DFT results

Formula	Symmetry	Functional	Theoretical minimum direct energy gap [eV]
SrAuO2	C2/m, No. 12	LC-ωPBE	8.085
Mg2SnGe2O8	C2/m, No. 12	OFR2	3.188